DFT results

Pb<sub>2</sub>MgSSe<sub>2</sub> (Imm2) / DFT (r2SCAN) / minimum optical phonon frequency ω<sub>min</sub> at the Γ point (imaginary modes negative): -33.85 cm-1
Cu<sub>2</sub>HgGeS<sub>3</sub>Te (Cm) / hybrid DFT (HSE06) (remark: doubtful) / hole effective mass (harmonic mean over directions): 0.390 m0
SrMg2N2 (P-3m1), -0.75% uniaxial strain along [1-100] / hybrid DFT (HSE06) / calculated energy gap: 2.87 eV
Sr<sub>2</sub>AgCu (R3m) / DFT (r2SCAN) / average DOS within approximately ±0.2 eV of the Fermi level: 0.567 states/eV per atom / directionally averaged bare plasma frequency: 4.080 eV / in-plane Drude plasma frequency: 4.133 eV / ρ × λ (directional average): 19.37 10⁻¹⁶ Ω m² / in-plane ρλ product: 18.64 10⁻¹⁶ Ω m²
Hf<sub>2</sub>Sn (P6<sub>3</sub>/mmc) / MS0 / calculated energy gap: 0.00 eV
BaSrNi<sub>2</sub>Ru<sub>2</sub>Ge<sub>4</sub> (C222) / DFT (r2SCAN) / minimum optical phonon frequency ω<sub>min</sub> at the Γ point (imaginary modes negative): 92.52 cm-1
BaNi<sub>2</sub>Cd (R-3m) / DFT (PBEsol) / bulk modulus: 61 GPa
LaTeF (C2/m) / SCAN / calculated energy gap: 1.38 eV
C<sub>3</sub>Si<sub>11</sub> (R3m) / DFT (r2SCAN) / average DOS within approximately ±0.4 eV of the Fermi level: 0.116 states/eV per atom
Mn<sub>4</sub>Al<sub>3</sub>Si (P4/mmm), biaxial ε<sub>∥</sub> = +0.75%, (001) plane / DFT (LDA) / calculated energy gap: 0.00 eV
Au3In (Pmmn), +1.5% biaxial strain in the (001) plane / r2SCAN+SOC / average DOS within approximately ±0.2 eV of the Fermi level: 0.315 states/eV per atom / mean biaxial stress (tension positive): 1.507 GPa
Y<sub>2</sub>NBr<sub>3</sub> (C2/m) / DFT (PBEsol) / enthalpy of formation: -2.02 eV atom⁻¹